Ba2Sr2La2Cu6O13 in Fmm2 | r2SCAN+U | magnitude of e²qQ/h at the Sr site 41.3 MHz | highest Sr NQR frequency 6.69 MHz | main component V_zz of the EFG tensor at La -12.3 ×10²¹ V/m² | asymmetry parameter of the electric field gradient at La 0.11 | magnitude of e²qQ/h at the La site 61.2 MHz | highest La NQR frequency 13.1 MHz
Zr2PdGa3 in P63/mmc | r²SCAN | magnitude of e²qQ/h at the Pd site 42.4 MHz | highest Pd NQR frequency 12.7 MHz | main component V_zz of the EFG tensor at Ga 5.87 ×10²¹ V/m² | asymmetry parameter of the electric field gradient at Ga 0.83 | magnitude of e²qQ/h at the Ga site 24.3 MHz | highest Ga NQR frequency 13.5 MHz
CuZn2Ga8 in C2/m | r²SCAN | magnitude of e²qQ/h at the Zn site 13.0 MHz | highest Zn NQR frequency 3.80 MHz
Mg2Zr2Rh3 in R-3m | r²SCAN | magnitude of e²qQ/h at the Zr site 35.2 MHz | highest Zr NQR frequency 10.6 MHz
NaCuTeSe3 in P21/m | r2SCAN+rVV10 | magnitude of e²qQ/h at the Cu site 12.0 MHz | highest Cu NQR frequency 6.42 MHz | main component V_zz of the EFG tensor at Te -7.11 ×10²¹ V/m² | asymmetry parameter of the electric field gradient at Te 0.47
Sc4PtCu2Zn in R-3m | r²SCAN | magnitude of e²qQ/h at the Zn site 4.00 MHz | highest Zn NQR frequency 1.20 MHz
Ac2NiScO6 in C2/m | r2SCAN+U | magnitude of e²qQ/h at the Sc site 13.9 MHz | highest Sc NQR frequency 2.94 MHz | main component V_zz of the EFG tensor at Ac 12.1 ×10²¹ V/m² | asymmetry parameter of the electric field gradient at Ac 0.74
SrCaCu2O4 in I4/mmm | r2SCAN+U | magnitude of e²qQ/h at the Ca site 1.49 MHz | highest Ca NQR frequency 0.318 MHz | main component V_zz of the EFG tensor at Cu -2.95 ×10²¹ V/m² | asymmetry parameter of the electric field gradient at Cu 0.00 | magnitude of e²qQ/h at the Cu site 15.7 MHz | highest Cu NQR frequency 7.83 MHz
Zr4RuPd in Cmmm | r²SCAN | magnitude of e²qQ/h at the Pd site 41.8 MHz | highest Pd NQR frequency 12.5 MHz
C13H17Cl2NO in P21 | r2SCAN+rVV10 | magnitude of e²qQ/h at the N site 1.33 MHz | highest N NQR frequency 1.29 MHz
Sc2MgMo in Pmmm | r²SCAN | magnitude of e²qQ/h at the Mg site 3.30 MHz | highest Mg NQR frequency 0.973 MHz | main component V_zz of the EFG tensor at Mo 7.90 ×10²¹ V/m² | asymmetry parameter of the electric field gradient at Mo 0.08 | magnitude of e²qQ/h at the Mo site 4.20 MHz | highest Mo NQR frequency 1.26 MHz
La2Ni4GaSn3 in P-4m2 | r²SCAN | magnitude of e²qQ/h at the Ga site 16.1 MHz | highest Ga NQR frequency 8.05 MHz
SrScGa2Al2 in P-3m1 | r²SCAN | magnitude of e²qQ/h at the Ga site 20.4 MHz | highest Ga NQR frequency 10.2 MHz | main component V_zz of the EFG tensor at Al 2.19 ×10²¹ V/m² | asymmetry parameter of the electric field gradient at Al 0.00 | magnitude of e²qQ/h at the Al site 7.78 MHz | highest Al NQR frequency 2.33 MHz
ThRuH3 in Cmcm | r²SCAN | magnitude of e²qQ/h at the Ru site 66.7 MHz | highest Ru NQR frequency 19.8 MHz
Cs2BaCd2O4 in C2/m | r²SCAN | magnitude of e²qQ/h at the Ba site 83.5 MHz | highest Ba NQR frequency 42.6 MHz | main component V_zz of the EFG tensor at Cd -21.4 ×10²¹ V/m² | asymmetry parameter of the electric field gradient at Cd 0.46
Zn2Ga2Bi in I4/mmm | r²SCAN | magnitude of e²qQ/h at the Ga site 4.58 MHz | highest Ga NQR frequency 2.29 MHz | main component V_zz of the EFG tensor at Bi -12.4 ×10²¹ V/m² | asymmetry parameter of the electric field gradient at Bi 0.00 | magnitude of e²qQ/h at the Bi site 126 MHz | highest Bi NQR frequency 21.0 MHz
Ti2NbC in C2/m | r²SCAN | magnitude of e²qQ/h at the Nb site 43.0 MHz | highest Nb NQR frequency 6.85 MHz | main component V_zz of the EFG tensor at C 0.56 ×10²¹ V/m² | asymmetry parameter of the electric field gradient at C 0.75
Sc8CoAl3 in P63mc | r²SCAN | magnitude of e²qQ/h at the Al site 3.85 MHz | highest Al NQR frequency 1.11 MHz
Sc3InAl2 in P4/mmm | r²SCAN | magnitude of e²qQ/h at the Al site 8.57 MHz | highest Al NQR frequency 2.57 MHz
TaCrB4 in P6/mmm | r²SCAN | magnitude of e²qQ/h at the Cr site 11.8 MHz | highest Cr NQR frequency 5.91 MHz | main component V_zz of the EFG tensor at B 0.36 ×10²¹ V/m² | asymmetry parameter of the electric field gradient at B 0.00 | magnitude of e²qQ/h at the B site 0.356 MHz | highest B NQR frequency 0.178 MHz
CaIn2GaSn in Cmcm | r²SCAN | magnitude of e²qQ/h at the In site 118 MHz | highest In NQR frequency 19.6 MHz | main component V_zz of the EFG tensor at Ga -4.24 ×10²¹ V/m² | asymmetry parameter of the electric field gradient at Ga 0.21 | magnitude of e²qQ/h at the Ga site 17.5 MHz | highest Ga NQR frequency 8.82 MHz
Cs2MnP2Se6 in P21/c | r2SCAN+rVV10 | magnitude of e²qQ/h at the Mn site 8.17 MHz | highest Mn NQR frequency 2.34 MHz | main component V_zz of the EFG tensor at P -0.80 ×10²¹ V/m² | asymmetry parameter of the electric field gradient at P 0.22
Rb3Ce3MgSe8 in R-3m | r2SCAN+rVV10 | magnitude of e²qQ/h at the Mg site 0.490 MHz | highest Mg NQR frequency 0.147 MHz
Mg2Rh5GeP2 in P4/mbm | r²SCAN | magnitude of e²qQ/h at the Ge site 8.20 MHz | highest Ge NQR frequency 1.37 MHz | main component V_zz of the EFG tensor at P -3.61 ×10²¹ V/m² | asymmetry parameter of the electric field gradient at P 0.24